Calculated properties

GaN(0001) with every outermost Ga singly capped (OH:H₂O = 3:1), after adsorptive uptake of 7.6 HF nm⁻², A = 1.05 nm² per surface cell by r²SCAN+rVV10 (remark: a rebuilt layer, which a real surface needn't reach; from a provisional projection; the polar slab has an unscreened field; the starting surface has a lower form) => mean H-N ICOHP (added H bonded to 1 N) -9.10 eV, mean H-N bond order ICOBI (added H bonded to 1 N) 0.83